{"compound": "a-HfO2 (6.7 OH/nm²)", "system": "Hf atom (bonded to 4 I, and to 2 O of the surface) of intact adsorbed HfI4, coverage 0.84 × 10¹⁴ cm⁻²", "method": "r²SCAN on r²SCAN+rVV10 geometries", "remark": "one small patch, and a learned potential made the glass", "Bader charge of Hf (ground state) [e]": 2.27, "Bader charge of Hf (with the core hole, counting its charge) [e]": 2.11, "adsorbate's gain of Bader electrons with the core hole (which overstates the charge transfer)": 0.25}